LDA on r2SCAN+rVV10 geometries gives a substrate-free TiO₂ film (tetragonal rutile, P42/mnm) with (110) orientation and 6 layers of cations (2×1 cell, bare, 1 Hf_Ti per 38 Å² cell, dopants in the outermost cation layer) (remark: not checked against measurements) a solution energy (taking up monoclinic HfO2 and giving off rutile TiO2) of 0.623 eV per Hf and a change on doping in the vacuum-level step (face near the dopants minus far face) of 0.19 eV.